r²SCAN+rVV10 run on bare Cu2O(111), reaction Si2Cl6 → SiCl3* + SiCl3* (dissociative adsorption; SiCl3 = trichlorosilyl), calculated in a cell of 1.24 square nanometers (remark: other bonds change too) finished: ZPE correction to the reaction energy, separated reactants to product = 0.01 eV
HSE06 on r²SCAN geometries run on GaSb (space group F-43m), in uniaxial strain normal to (100), lateral lattice held (remark: on a coarse k-mesh that may miss the band edges) finished: energy gap Eg at the strain of maximum r2SCAN stress = 0.00 eV